Relaxed structures from a DFT study of the reaction P2(g) → P2* (adsorption of a growth species) on clean AlSb(110)

They can include metastable forms and reference structures, such as a clean host or a free molecule. Learned potentials proposed many of the starting structures, and made any amorphous part.

A slab (Al30H12P2Sb30), relaxed in r2SCAN+rVV10 with the first 24 atoms held:
74
Lattice="13.0637 0 0 0 12.3166 0 0 0 25" pbc="T T F"
H 2.177 3.626 6
H 6.532 3.626 6
H 10.886 3.626 6
H 2.177 9.784 6
H 6.532 9.784 6
H 10.886 9.784 6
H 0 0.912 6.114
H 4.355 0.912 6.114
H 8.709 0.912 6.114
H 0 7.071 6.114
H 4.355 7.071 6.114
H 8.709 7.071 6.114
Al 0 0 7.404
Al 4.355 0 7.404
Al 8.709 0 7.404
Sb 2.177 4.619 7.404
Sb 6.532 4.619 7.404
Sb 10.886 4.619 7.404
Al 0 6.158 7.404
Al 4.355 6.158 7.404
Al 8.709 6.158 7.404
Sb 2.177 10.777 7.404
Sb 6.532 10.777 7.404
Sb 10.886 10.777 7.404
Al 6.534 3.003 9.55
Al 6.531 9.148 9.526
Al 2.178 9.157 9.547
Sb 4.351 1.472 9.601
Sb 8.715 1.47 9.602
Sb 13.06 1.46 9.609
Al 2.168 3.004 9.552
Al 10.89 3.007 9.55
Sb 4.353 7.614 9.604
Sb 8.713 7.617 9.617
Sb 13.062 7.62 9.61
Al 10.889 9.162 9.553
Al 4.34 6.046 11.74
Sb 6.54 10.709 11.7
Al 4.344 12.242 11.749
Al 8.729 12.234 11.747
Sb 2.159 4.513 11.764
Sb 6.529 4.51 11.762
Sb 10.888 4.51 11.769
Al 8.711 6.057 11.766
Al 13.057 6.076 11.765
Sb 2.175 10.685 11.754
Sb 10.899 10.68 11.771
Al 0.009 12.248 11.774
Al 6.506 9.097 13.825
Sb 0.025 1.506 13.948
Sb 4.336 1.526 13.904
Sb 8.701 1.485 13.92
Sb 0.004 7.638 13.94
Sb 4.33 7.603 13.875
Al 10.895 3.037 14.034
Al 6.531 3.067 14.042
Sb 8.714 7.608 13.952
Al 2.189 9.185 13.99
Al 10.881 9.176 14.011
Al 2.182 3.125 14.082
Al 0.068 5.609 15.637
Al 8.72 5.564 15.642
Al 4.154 11.825 15.557
Al 8.798 11.782 15.593
Al 13.038 11.771 15.595
Al 4.45 5.993 15.969
Sb 6.452 10.584 16.065
Sb 6.541 4.309 16.385
Sb 10.934 4.33 16.374
Sb 2.281 4.433 16.413
Sb 2.114 10.433 16.391
Sb 10.893 10.443 16.4
P 5.191 7.188 17.922
P 6.267 8.844 18.126

A slab (Al30H12P2Sb30), relaxed in r2SCAN+rVV10 with the first 24 atoms held:
74
Lattice="13.0637 0 0 0 12.3166 0 0 0 25" pbc="T T F"
H 2.177 3.626 6
H 6.532 3.626 6
H 10.886 3.626 6
H 2.177 9.784 6
H 6.532 9.784 6
H 10.886 9.784 6
H 0 0.912 6.114
H 4.355 0.912 6.114
H 8.709 0.912 6.114
H 0 7.071 6.114
H 4.355 7.071 6.114
H 8.709 7.071 6.114
Al 0 0 7.404
Al 4.355 0 7.404
Al 8.709 0 7.404
Sb 2.177 4.619 7.404
Sb 6.532 4.619 7.404
Sb 10.886 4.619 7.404
Al 0 6.158 7.404
Al 4.355 6.158 7.404
Al 8.709 6.158 7.404
Sb 2.177 10.777 7.404
Sb 6.532 10.777 7.404
Sb 10.886 10.777 7.404
Al 2.175 3.003 9.549
Al 2.177 9.148 9.526
Al 6.531 9.157 9.547
Sb 4.358 1.473 9.601
Sb 8.713 1.46 9.609
Sb 13.057 1.47 9.602
Al 6.542 3.004 9.552
Al 10.883 3.007 9.551
Sb 4.356 7.615 9.604
Sb 8.711 7.62 9.61
Sb 13.059 7.616 9.617
Al 10.884 9.162 9.553
Al 4.369 6.046 11.739
Sb 2.169 10.709 11.699
Al 4.365 12.242 11.749
Al 13.043 12.233 11.747
Sb 2.18 4.51 11.761
Sb 6.55 4.513 11.765
Sb 10.885 4.51 11.769
Al 8.715 6.075 11.765
Al 13.062 6.058 11.768
Sb 6.534 10.686 11.754
Sb 10.873 10.679 11.772
Al 8.7 12.248 11.774
Al 2.204 9.099 13.825
Sb 0.007 1.485 13.919
Sb 4.373 1.526 13.904
Sb 8.683 1.505 13.949
Sb 4.379 7.604 13.873
Sb 8.706 7.638 13.94
Al 10.877 3.037 14.035
Al 2.177 3.066 14.041
Sb 13.061 7.607 13.955
Al 6.521 9.185 13.989
Al 10.893 9.175 14.012
Al 6.526 3.124 14.083
Al 8.641 5.61 15.638
Al 13.054 5.562 15.644
Al 4.556 11.824 15.557
Al 8.735 11.77 15.596
Al 12.974 11.782 15.592
Al 4.26 5.991 15.966
Sb 2.256 10.587 16.064
Sb 2.168 4.305 16.386
Sb 10.838 4.33 16.375
Sb 6.428 4.432 16.415
Sb 6.595 10.431 16.391
Sb 10.88 10.443 16.4
P 3.481 7.174 17.907
P 2.368 8.811 18.092

A slab (Al30H12P2Sb30), relaxed in r2SCAN+rVV10 with the first 24 atoms held:
74
Lattice="13.0637 0 0 0 12.3166 0 0 0 25" pbc="T T F"
H 2.177 3.626 6
H 6.532 3.626 6
H 10.886 3.626 6
H 2.177 9.784 6
H 6.532 9.784 6
H 10.886 9.784 6
H 0 0.912 6.114
H 4.355 0.912 6.114
H 8.709 0.912 6.114
H 0 7.071 6.114
H 4.355 7.071 6.114
H 8.709 7.071 6.114
Al 0 0 7.404
Al 4.355 0 7.404
Al 8.709 0 7.404
Sb 2.177 4.619 7.404
Sb 6.532 4.619 7.404
Sb 10.886 4.619 7.404
Al 0 6.158 7.404
Al 4.355 6.158 7.404
Al 8.709 6.158 7.404
Sb 2.177 10.777 7.404
Sb 6.532 10.777 7.404
Sb 10.886 10.777 7.404
Al 2.174 2.999 9.547
Al 6.535 2.999 9.547
Al 2.176 9.16 9.547
Al 6.532 9.16 9.546
Sb 4.354 1.465 9.605
Sb 8.713 1.463 9.607
Sb 13.059 1.463 9.607
Al 10.886 3.005 9.55
Sb 4.354 7.624 9.595
Sb 8.711 7.622 9.61
Sb 13.061 7.622 9.61
Al 10.886 9.164 9.552
Al 4.354 6.062 11.727
Sb 2.174 4.52 11.751
Sb 6.534 4.52 11.75
Sb 10.886 4.516 11.765
Al 8.71 6.07 11.759
Al 13.062 6.071 11.76
Sb 2.173 10.685 11.753
Sb 6.533 10.684 11.752
Sb 10.885 10.679 11.769
Al 4.354 12.235 11.756
Al 8.708 12.234 11.76
Al 13.062 12.235 11.76
Sb 0.01 1.491 13.932
Sb 4.354 1.499 13.921
Sb 8.697 1.492 13.932
Sb 0.006 7.636 13.934
Sb 4.354 7.611 13.864
Sb 8.701 7.636 13.933
Al 10.885 3.031 14.018
Al 2.184 3.062 14.015
Al 6.523 3.064 14.015
Al 2.201 9.175 13.983
Al 6.507 9.175 13.983
Al 10.886 9.181 14.014
Al 0 5.603 15.614
Al 8.707 5.604 15.614
Al 4.355 11.767 15.573
Al 8.718 11.756 15.581
Al 13.054 11.756 15.582
Al 4.35 5.928 15.909
Sb 2.184 10.477 16.34
Sb 6.526 10.477 16.34
Sb 2.196 4.349 16.371
Sb 10.885 4.319 16.371
Sb 6.509 4.353 16.371
Sb 10.886 10.476 16.37
P 3.373 7.333 17.828
P 5.328 7.323 17.84

A slab (Al30H12P2Sb30), relaxed in r2SCAN+rVV10 with the first 24 atoms held:
74
Lattice="13.0637 0 0 0 12.3166 0 0 0 25" pbc="T T F"
H 2.177 3.626 6
H 6.532 3.626 6
H 10.886 3.626 6
H 2.177 9.784 6
H 6.532 9.784 6
H 10.886 9.784 6
H 0 0.912 6.114
H 4.355 0.912 6.114
H 8.709 0.912 6.114
H 0 7.071 6.114
H 4.355 7.071 6.114
H 8.709 7.071 6.114
Al 0 0 7.404
Al 4.355 0 7.404
Al 8.709 0 7.404
Sb 2.177 4.619 7.404
Sb 6.532 4.619 7.404
Sb 10.886 4.619 7.404
Al 0 6.158 7.404
Al 4.355 6.158 7.404
Al 8.709 6.158 7.404
Sb 2.177 10.777 7.404
Sb 6.532 10.777 7.404
Sb 10.886 10.777 7.404
Al 2.168 2.976 9.503
Al 6.54 2.987 9.542
Al 2.169 9.155 9.546
Al 6.552 9.169 9.549
Sb 8.717 1.441 9.622
Sb 4.353 1.456 9.59
Al 10.879 3.003 9.564
Sb 8.716 7.625 9.607
Sb 13.042 7.642 9.595
Sb 4.37 7.652 9.584
Al 10.88 9.181 9.559
Sb 13.055 1.436 9.662
Sb 2.167 4.652 11.577
Sb 6.536 4.524 11.74
Al 4.398 6.108 11.722
Al 13.011 6.106 11.746
Al 4.377 12.167 11.69
Sb 10.844 4.552 11.766
Al 8.668 6.128 11.793
Sb 2.2 10.614 11.789
Sb 6.554 10.649 11.777
Sb 10.897 10.626 11.821
Al 0.022 12.145 11.813
Al 8.726 12.206 11.782
Al 2.223 3.035 13.632
Sb 4.341 1.476 13.746
Sb 0.026 1.533 13.933
Sb 8.707 1.473 13.931
Sb 4.386 7.631 13.926
Al 6.519 3.004 13.961
Al 10.869 3.04 13.993
Sb 0.016 7.55 14.001
Sb 8.622 7.708 13.979
Al 2.181 9.148 14.067
Al 10.874 9.146 14.101
Al 6.455 9.362 14.165
Al 13.011 5.441 15.618
Al 4.653 5.589 15.552
Al 8.756 5.621 15.572
Al 8.558 11.803 15.68
Al 3.889 0.05 15.924
Sb 2.375 4.273 16.03
Al 0.011 11.71 16.049
Sb 6.668 4.207 16.388
Sb 10.842 4.232 16.418
Sb 2.21 10.339 16.399
Sb 10.749 10.481 16.389
Sb 6.221 10.841 16.415
P 0.395 1.632 16.615
P 2.452 1.892 17.089

A slab (Al30H12P2Sb30), relaxed in r2SCAN+rVV10 with the first 24 atoms held:
74
Lattice="13.0637 0 0 0 12.3166 0 0 0 25" pbc="T T F"
H 2.177 3.626 6
H 6.532 3.626 6
H 10.886 3.626 6
H 2.177 9.784 6
H 6.532 9.784 6
H 10.886 9.784 6
H 0 0.912 6.114
H 4.355 0.912 6.114
H 8.709 0.912 6.114
H 0 7.071 6.114
H 4.355 7.071 6.114
H 8.709 7.071 6.114
Al 0 0 7.404
Al 4.355 0 7.404
Al 8.709 0 7.404
Sb 2.177 4.619 7.404
Sb 6.532 4.619 7.404
Sb 10.886 4.619 7.404
Al 0 6.158 7.404
Al 4.355 6.158 7.404
Al 8.709 6.158 7.404
Sb 2.177 10.777 7.404
Sb 6.532 10.777 7.404
Sb 10.886 10.777 7.404
Al 2.176 2.981 9.523
Al 2.182 9.153 9.526
Sb 4.369 1.47 9.607
Sb 8.712 1.451 9.618
Sb 13.051 1.468 9.601
Al 6.548 3.003 9.557
Al 10.877 3.004 9.554
Sb 4.362 7.621 9.601
Sb 8.706 7.609 9.621
Sb 13.053 7.633 9.6
Al 6.536 9.167 9.558
Al 10.87 9.167 9.554
Sb 2.174 4.529 11.694
Al 4.39 6.025 11.714
Al 13.048 6.053 11.723
Sb 2.182 10.738 11.682
Al 13.038 12.232 11.744
Sb 6.555 4.486 11.789
Sb 10.893 4.485 11.788
Al 8.72 6.053 11.777
Sb 6.532 10.687 11.78
Sb 10.863 10.69 11.77
Al 4.374 12.272 11.782
Al 8.691 12.273 11.814
Sb 4.357 7.576 13.837
Al 2.218 9.129 13.793
Al 2.106 3.06 13.919
Sb 0.028 7.609 13.87
Sb 8.731 7.624 13.939
Sb 13.058 1.425 13.956
Sb 4.343 1.544 13.975
Sb 8.67 1.546 14.002
Al 6.522 9.144 13.996
Al 10.912 9.162 13.99
Al 10.897 3.044 14.089
Al 6.498 3.175 14.167
Al 4.491 11.747 15.549
Al 13.055 11.646 15.583
Al 8.75 11.761 15.589
Al 8.738 5.643 15.695
Al 0.025 5.824 15.822
Al 4.204 6.121 16.064
Sb 2.301 10.374 16.168
Sb 2.324 4.171 16.348
Sb 10.951 4.355 16.425
Sb 6.597 10.432 16.367
Sb 10.891 10.409 16.381
Sb 6.458 4.575 16.476
P 3.081 7.825 17.488
P 1.541 6.418 17.562

A slab (Al30H12P2Sb30), relaxed in r2SCAN+rVV10 with the first 24 atoms held:
74
Lattice="13.0637 0 0 0 12.3166 0 0 0 25" pbc="T T F"
H 2.177 3.626 6
H 6.532 3.626 6
H 10.886 3.626 6
H 2.177 9.784 6
H 6.532 9.784 6
H 10.886 9.784 6
H 0 0.912 6.114
H 4.355 0.912 6.114
H 8.709 0.912 6.114
H 0 7.071 6.114
H 4.355 7.071 6.114
H 8.709 7.071 6.114
Al 0 0 7.404
Al 4.355 0 7.404
Al 8.709 0 7.404
Sb 2.177 4.619 7.404
Sb 6.532 4.619 7.404
Sb 10.886 4.619 7.404
Al 0 6.158 7.404
Al 4.355 6.158 7.404
Al 8.709 6.158 7.404
Sb 2.177 10.777 7.404
Sb 6.532 10.777 7.404
Sb 10.886 10.777 7.404
Al 2.177 3.006 9.55
Al 6.531 3.003 9.548
Al 10.888 3.003 9.548
Al 2.177 9.156 9.544
Al 6.535 9.158 9.546
Al 10.883 9.158 9.546
Sb 0.002 1.463 9.603
Sb 4.353 1.464 9.603
Sb 8.709 1.467 9.603
Sb 4.357 7.625 9.604
Sb 8.709 7.615 9.624
Sb 13.062 7.624 9.604
Sb 2.178 4.539 11.748
Al 0.005 12.217 11.742
Al 4.35 12.217 11.741
Al 8.71 12.234 11.75
Sb 6.52 4.519 11.758
Sb 10.898 4.519 11.758
Al 8.709 6.037 11.766
Al -0.001 6.087 11.76
Al 4.355 6.087 11.76
Sb 2.177 10.663 11.757
Sb 6.536 10.676 11.754
Sb 10.883 10.675 11.755
Sb 0.013 1.497 13.88
Sb 4.343 1.496 13.88
Sb 8.71 1.515 13.894
Sb 4.36 7.642 13.942
Sb 13.06 7.641 13.942
Al 6.517 3.046 14.012
Al 10.903 3.048 14.014
Al 2.178 3.057 13.994
Sb 8.71 7.595 13.967
Al 2.178 9.187 14.017
Al 6.542 9.192 14.002
Al 10.878 9.192 14.004
Al 4.359 5.583 15.596
Al 13.06 5.584 15.597
Al 0.056 11.806 15.562
Al 4.299 11.806 15.563
Al 8.712 11.813 15.561
Al 8.709 5.761 16
Sb 6.511 10.562 16.328
Sb 10.911 10.561 16.33
Sb 2.178 4.312 16.358
Sb 6.501 4.285 16.359
Sb 10.917 4.288 16.36
Sb 2.178 10.482 16.377
P 8.696 8.288 16.946
P 8.681 6.804 18.231

A slab (Al30H12P2Sb30), relaxed in r2SCAN+rVV10 with the first 24 atoms held:
74
Lattice="13.0637 0 0 0 12.3166 0 0 0 25" pbc="T T F"
H 2.177 3.626 6
H 6.532 3.626 6
H 10.886 3.626 6
H 2.177 9.784 6
H 6.532 9.784 6
H 10.886 9.784 6
H 0 0.912 6.114
H 4.355 0.912 6.114
H 8.709 0.912 6.114
H 0 7.071 6.114
H 4.355 7.071 6.114
H 8.709 7.071 6.114
Al 0 0 7.404
Al 4.355 0 7.404
Al 8.709 0 7.404
Sb 2.177 4.619 7.404
Sb 6.532 4.619 7.404
Sb 10.886 4.619 7.404
Al 0 6.158 7.404
Al 4.355 6.158 7.404
Al 8.709 6.158 7.404
Sb 2.177 10.777 7.404
Sb 6.532 10.777 7.404
Sb 10.886 10.777 7.404
Al 2.182 3.007 9.548
Al 10.881 3.01 9.549
Al 2.169 9.148 9.539
Al 6.54 9.156 9.549
Al 10.883 9.15 9.544
Sb 0 1.486 9.591
Sb 4.356 1.468 9.605
Sb 8.708 1.468 9.605
Al 6.534 3.009 9.554
Sb 4.358 7.619 9.606
Sb 8.706 7.604 9.625
Sb 13.06 7.611 9.607
Sb 2.144 10.683 11.73
Sb 10.911 10.697 11.729
Al 4.334 12.196 11.724
Al 8.722 12.218 11.74
Al 13.062 12.268 11.739
Sb 2.176 4.517 11.767
Sb 6.537 4.509 11.788
Sb 10.884 4.521 11.76
Al 4.354 6.063 11.753
Al 8.719 6.079 11.806
Al 13.06 6.071 11.764
Sb 6.533 10.682 11.755
Sb 4.285 1.397 13.917
Sb 8.765 1.438 13.928
Sb 13.045 1.496 13.931
Al 6.506 2.813 13.9
Sb 13.059 7.639 13.93
Sb 4.344 7.721 13.86
Sb 8.766 7.687 13.926
Al 2.166 3.035 14.021
Al 10.887 3.09 14.037
Al 2.144 9.224 13.988
Al 6.581 9.207 14.014
Al 10.91 9.241 13.987
Al 4.178 5.716 15.514
Al 13.016 5.607 15.616
Al 4.349 11.697 15.605
Al 8.727 11.724 15.604
Al 0 11.769 15.595
Sb 6.551 4.607 15.866
Al 8.792 6.045 16.011
Sb 2.147 4.329 16.386
Sb 10.853 4.353 16.384
Sb 2.155 10.455 16.374
Sb 6.544 10.459 16.39
Sb 10.91 10.467 16.38
P 8.257 6.524 18.293
P 6.912 5.024 18.429

A slab (Al30H12P2Sb30), relaxed in r2SCAN+rVV10 with the first 24 atoms held:
74
Lattice="13.0637 0 0 0 12.3166 0 0 0 25" pbc="T T F"
H 2.177 3.626 6
H 6.532 3.626 6
H 10.886 3.626 6
H 2.177 9.784 6
H 6.532 9.784 6
H 10.886 9.784 6
H 0 0.912 6.114
H 4.355 0.912 6.114
H 8.709 0.912 6.114
H 0 7.071 6.114
H 4.355 7.071 6.114
H 8.709 7.071 6.114
Al 0 0 7.404
Al 4.355 0 7.404
Al 8.709 0 7.404
Sb 2.177 4.619 7.404
Sb 6.532 4.619 7.404
Sb 10.886 4.619 7.404
Al 0 6.158 7.404
Al 4.355 6.158 7.404
Al 8.709 6.158 7.404
Sb 2.177 10.777 7.404
Sb 6.532 10.777 7.404
Sb 10.886 10.777 7.404
Al 2.178 2.981 9.524
Al 2.173 9.153 9.526
Sb 4.367 1.469 9.601
Sb 8.706 1.452 9.618
Sb 13.049 1.47 9.606
Al 6.541 3.004 9.554
Al 10.87 3.003 9.557
Sb 4.366 7.632 9.6
Sb 8.712 7.609 9.622
Sb 13.056 7.62 9.601
Al 6.549 9.168 9.555
Al 10.883 9.167 9.558
Sb 2.181 4.527 11.696
Al 13.028 6.021 11.711
Al 4.371 6.05 11.721
Sb 2.174 10.742 11.677
Al 4.381 12.236 11.746
Sb 6.525 4.482 11.789
Sb 10.863 4.484 11.791
Al 8.697 6.051 11.776
Sb 6.555 10.694 11.771
Sb 10.886 10.69 11.779
Al 8.728 12.276 11.814
Al 13.045 12.275 11.783
Sb 13.062 7.578 13.829
Al 2.14 9.126 13.781
Al 2.248 3.064 13.925
Sb 4.33 7.607 13.866
Sb 8.688 7.625 13.937
Sb 4.358 1.424 13.963
Sb 0.012 1.545 13.979
Sb 8.75 1.547 14.005
Al 10.896 9.145 13.993
Al 6.507 9.162 13.988
Al 6.522 3.043 14.093
Al 10.922 3.178 14.172
Al 12.921 11.746 15.548
Al 4.364 11.642 15.586
Al 8.666 11.758 15.588
Al 8.682 5.646 15.695
Al 4.331 5.825 15.822
Al 0.158 6.135 16.059
Sb 2.049 10.369 16.155
Sb 2.034 4.182 16.352
Sb 6.469 4.358 16.426
Sb 6.528 10.405 16.383
Sb 10.817 10.428 16.366
Sb 10.967 4.588 16.475
P 1.284 7.842 17.484
P 2.825 6.432 17.563
